Calculated properties

formula & symmetry & case & functional & remark & result \\
\hline
amorphous In-Ga oxide (In:Ga = 1:1) & - & O atom (of a hydroxyl; neighbours Ga at 1.89 Å (which has 4 O), In at 2.16 Å (5 O), In at 2.61 Å (6 O); H at 1.040 Å; 1.04 Å from the defect) at interstitial H (charge +1; as a hydroxyl; nearest metals Ga at 2.4 Å, Ga at 2.7 Å, In at 2.8 Å, In at 2.8 Å and In at 2.8 Å) & HSE06 on r²SCAN geometries & such values missed their lab check; a learned potential made the glass & ¹⁷O NMR quadrupolar coupling parameter C_Q 3.65 MHz; electric field gradient asymmetry parameter 0.48 \\
bare ruthenium (0001) substrate & - & band of the rock of CH3 bonded to N (the 2nd highest in wavenumber of 3 such; one mode per cell) at the reacting site after the step SiMe3* → SiMe2* + Me* (earlier: SiMe3(NMe2) dissociates at its bond to NMe2), 1.0 nm² cell & rev-vdW-DF2 & such values missed their lab check in r2SCAN+rVV10; the product may have lower forms & ω$_{harm}$ 1082 cm^-1 \\
thermal NiCp(NO)/CH$_3$CH$_2$I/H$_2$ ALD of Ni on Ni(111) & - & doses: 10 Pa for 2 s then 100 Pa for 10 s then 100 Pa for 10 s, with 5 s purges & a mean-field microkinetic model on r²SCAN+rVV10//rev-vdW-DF2 (worse than guessing on published processes) & this model missed its lab check; the model has no sink for the precursor's carbon, so any that stays limits growth & low-temperature edge of the ALD window for temperatures scanned from 50 to 400 °C 250 °C \\
gaseous MoCl(OH) & - & name: chloro(hydroxo)molybdenum & G0W0@ωB97X-D3(BJ)//ωB97X-D3(BJ) & not checked against measurements & electron binding energy of occupied level 13, numbered downward from the highest with degenerate levels taken together 16.9 eV; electron binding energy of occupied level 14, numbered downward from the highest with degenerate levels taken together 24.0 eV; electron binding energy of occupied level 15, numbered downward from the highest with degenerate levels taken together 30.4 eV \\
short-circuited Pt/BaTiO$_3$/Pt heterostructure (tetragonal P4mm film, all layers (001)-oriented) & - & 17 cation planes thick, ending in TiO2, fcc Pt strained to fit the film, abrupt single-domain model, with Nb in place of all the outermost cations at its top interface, polarized toward the top interface, reached by spontaneous reversal from the opposite polarity & TASK on r²SCAN+rVV10 geometries & not checked against measurements & out-of-plane electric field E$_z$ inside the film (negative if antiparallel to P) 0.9 MV/cm \\
AlN(10-10), with one NH2 on each top Al and one H on each top N & - & band of the bend of NH bonded to three Al (the 2nd highest in wavenumber of 4 such; one mode per cell) at the reacting site after the step N-H* + HfCl4 → N-HfCl3* + HCl, 0.9 nm² cell & r²SCAN+rVV10 & noisy force constants; the product may have lower forms & ω$_{harm}$ 1034 cm^-1; harmonic frequency ω of the deuterated analog (D for H) 799 cm^-1 \\
reaction TaH3Cp2(g) + Si2H6(g) → TaSi2(s) + 2 CpH(g) + 7/2 H2(g) & - & - & ωB97M(2) with measured sublimation enthalpies and rev-vdW-DF2's formation energy of the solid & the same calculation in ωB97M-V missed its lab check & ΔH(298 K) of reaction -0.24 eV \\
AlSb & F-43m & interstitial Mn, in the growth that favours it most, with chemical potentials relative to the elements of -0.45 eV for Mn & r²SCAN+rVV10 with HSE06 band edges & a lower state may be missing; not checked against measurements & defect formation energy at the valence band maximum (q = +2) 0.47 eV; defect formation energy at the valence band maximum (q = +1) 1.23 eV; defect formation energy at the valence band maximum (q = 0) 2.60 eV; defect formation energy at the valence band maximum (q = -2) 5.96 eV; midgap formation energy 2.11 eV \\
HBr adsorbed on fluorinated α-Al$_2$O$_3$(0001) with 5.1 terminal F and 5.1 bridging F per nm² & - & coverage 0.73 per nm², intact & RPBE-D3//r²SCAN+rVV10 & not checked against measurements & adsorbate binding energy E$_b$ (more negative = stronger binding) -0.19 eV \\
h-boron nitride & P6$_3$/mmc, No. 194 & Mg dopant on a B site (MgB), at the measured lattice, charge 0, spin 1/2, about C1 symmetry, nucleus: N with 2 B at 1.39 to 1.41 Å and 1 Mg at 1.93 Å, 2.72 Å from the atom with the most spin & HSE06 & - & principal component of A(¹⁴N) with the smallest absolute value 15.8 MHz; nitrogen-14 hyperfine interaction tensor eigenvalue with the middle absolute value 16.6 MHz; principal ¹⁴N hyperfine coupling constant of largest magnitude 45.5 MHz; core-polarization contribution to the ¹⁴N isotropic hyperfine coupling constant -9.44 MHz \\
MgSiO$_3$ (amorphous) & - & one Kr atom, at one cell's bottleneck, in a ring of 3 Mg, 3 Si and 6 O atoms, centred 1.19 Å from the nearest atom of the undisturbed glass, closest contact Kr to Mg 2.59 Å & r²SCAN on r²SCAN+rVV10 geometries & not checked against measurements; a learned potential made the glass; bonds of the glass change; a lower path may be missing & permeation barrier (highest point on the lowest-barrier path through the glass, relative to the free gas) 4.51 eV; diffusion energy barrier ΔE$_{diff}$ (top of the easiest pathway through the glass, with the lowest-energy site as zero) 3.83 eV \\
clean GaAs (110) & - & reaction Zn (adatom) + Ga (top layer) → Zn (top layer) + Ga (adatom) (incorporation of an adatom), 1.35 nm² cell & rev-vdW-DF2//r²SCAN+rVV10 & not checked against measurements & energy of incorporation, negative when favorable -0.20 eV \\
hydroxylated (0001) slab of wurtzite ZnO (bridging OH: 5.6 nm⁻²) & - & O atom (in OH; bonded to H, and to 3 Zn of the surface) of reacted HCOOH (split into OH (on Zn) and CHO (on O and Zn)), coverage 0.92 per nm² & r²SCAN ΔSCF on r²SCAN+rVV10 geometries & the slab has an unscreened polarization field; other products may be lower & core-hole screening contribution to the O 1s BE shift relative to the substrate signal 1.08 eV \\
magnesium oxide & Fm-3m, No. 225 & Al dopant on a Mg site neighboring a vacant Mg site (AlMg–VMg), charge +1, spin 1, about C2v symmetry, nucleus: O with 5 Mg at 2.02 to 2.06 Å, 3.05 Å from the atom with the most spin, mean of 2 alike & DD-PBE0 on HSE06 geometries & - & isotropic hyperfine interaction with the oxygen-17 nucleus -3.25 MHz; anisotropic ¹⁷O hyperfine coupling constant b (A∥ = a + 2b) -1.96 MHz; ¹⁷O quadrupole coupling constant -0.66 MHz; spin-up minus spin-down electron count in the atom's Voronoi cell 0.040 electrons \\
Hf-doped MgZnO$_2$ (Pmc2₁), 6.25% Hf_Zn, 1.3×10²¹ cm⁻³ & - & ordered alloy, periodic array of neutral dopants, at the undoped r2SCAN lattice, no spin-orbit coupling & HSE06 on r²SCAN geometries & not checked against measurements & calculated mean energy of the in-gap impurity band above the valence band maximum 3.52 eV; calculated onset of the in-gap impurity band (VBM set to zero) 3.12 eV; calculated upper edge of the in-gap impurity band relative to the VBM 3.62 eV; electron occupancy of the impurity band in the bandgap 100 %; in-gap IB weight on Hf 3 %; degree of localisation of the in-gap impurity band on the atoms neighbouring Hf 2 % \\
C & Fd-3m & Mg on C's site next to a vacancy of C, net spin 2 μB at charge -2 and 1 μB at charge -3 & HISS & an unsure charge correction; this method missed its lab check & (-2/-3) charge transition level above the VBM 4.55 eV; (-2/-3) charge transition level below the CBM 1.46 eV \\
reaction of adsorbed HfBr$_4$ with adsorbed H to form adsorbed HfBr$_3$ and HBr on the Si-terminated (210) surface of HfSi (lattice constants b < c < a) & - & - & harmonic transition-state theory on rev-vdW-DF2 & this method missed its lab check on barriers; the saddle is only one stage's, and another may be higher; DFT didn't follow the whole path & log10 of the forward reaction rate per site in s⁻¹ at unit coverages and 200 °C -7.4; log10 of the forward reaction rate per site in s⁻¹ at unit coverages and 300 °C -3.7; log10 of the forward reaction rate per site in s⁻¹ at unit coverages and 400 °C -1.1; 300 °C reverse rate constant per site at unit coverages, log10(k/s⁻¹) 7.6 \\
the aqueous cleavage of the Si-Si bond of SiF3-SiH2SiH3 (a cluster model of silicon) by OH⁻ & - & 3 further explicit waters, etchant at 1 mol/L, associative path & ωB97M-V/C-PCM//B3LYP-D4 & this method missed its lab check & ΔG‡ at 25 °C (maximum rise in G from the reactants or any prior minimum) 59.6 kJ mol⁻¹; log10 of the per-bond transition state theory rate in s⁻¹ at 25 °C in 1 M etchant 2.3 \\
Sc/W co-doped tetragonal Hf$_{0.5}$Zr$_{0.5}$O$_2$ (P42/nmc) with 12.5% Sc and 6.25% W on the cation sites & - & stress-free, one quasi-random Hf13Zr13Sc4W2O64 cell & r²SCAN+rVV10 & the tetragonal cell is distorted, and is tetragonal only on average & calculated density 7.855 g cm⁻³; effective polar phonon frequency 206 cm^-1 \\
protolysis of Rh(C4H6)Cp with HCl in the gas phase, yielding Rh(CH$_2$CHCHCH$_2$)Cl + CpH & - & - & ωB97M-V//ωB97X-D3(BJ) & this method missed its lab check on transition metals' reaction enthalpies & heat of reaction ΔH at 298 K 97.8 kJ mol⁻¹; Δ$_r$G(100 °C, 1 bar) 81.5 kJ mol⁻¹; Δ$_r$G(200 °C, 1 bar) 77.6 kJ mol⁻¹; Δ$_r$G(300 °C, 1 bar) 73.9 kJ mol⁻¹; Δ$_r$G(400 °C, 1 bar) 70.4 kJ mol⁻¹ \\
zinc-blende SiGe & F-43m & interstitial Co, an ordered alloy, charge 0, spin 3/2, about Td symmetry, nucleus: Si with 4 Ge at 2.40 Å, 9.9 Å from the atom with the most spin, mean of 12 alike & HSE06 & the isotropic part lacks core polarization & ²⁹Si isotropic hyperfine coupling constant -1.29 MHz; axial component b of the ²⁹Si hyperfine tensor (A∥ = a + 2b) -0.10 MHz \\
Pd interstitial in a-Ti$_{35}$Al$_{15}$N$_{50}$ & - & relaxed from the largest voids, mean over sites & r2SCAN & this method missed its lab check; a learned potential made the glass; other atoms move most in some hops; the glass settled further at some sites; single hops understate the barrier to diffusion & lowest hopping barrier (single jump) 1.32 eV; E$_{sol}$ at the saddle point of the easiest hop, referenced to bulk Pd 2.13 eV \\
slab model of the antipolar orthorhombic Pbca Hf$_{0.5}$Zr$_{0.5}$O$_2$ (001) surface (free-standing, 6 cation layers) & - & indexed on a 10.0 × 5.2 × 5.1 Å cell, Hf and Zr in alternate planes, bare, doped with 2 Gd for Hf and 1 O vacancy per 53 Å² cell, dopants in the middle layers & LDA on r²SCAN+rVV10 geometries & not checked against measurements; the doped film is only metastable; includes a rearrangement of a face & solution energy relative to bixbyite Gd$_2$O$_3$ and monoclinic HfO$_2$ 0.268 eV per Gd; vacuum-level step change abs(ΔE$_{vac}$(doped) − ΔE$_{vac}$(undoped)) 0.46 eV \\
bare β-Ga2O3(010) & - & band of the C-H stretch of CH3 bonded to Si (mixed with the antisymmetric C-H stretch of CH3 bonded to N; one mode per cell) at the reacting site after the step SiMe3(NMe2) → SiMe3* + NMe2*, 1.4 nm² cell & r²SCAN+rVV10 & not checked against measurements; the product may have lower forms & surface-normal component of the infrared intensity per cell 0.5 km/mol \\